PBEsol on HSE06 geometries run on germanium, carbon at an interstitial site (C_i), at the measured lattice, charge +1, spin 1/2, about C2v symmetry, nucleus: Ge with 4 Ge at 2.39 to 2.45 Å, 3.53 Å from the atom with the most spin, mean of 2 alike finished: integrated spin magnetization in the atom's Voronoi volume = 0.037 electrons